zirconium monosilicide [Cmmm], started as Pmm2; PBEsol; computed band gap Eg 0.00 eV; vs lab value: ZrSi (phase not stated): band gap 0 eV (metallic, no gap)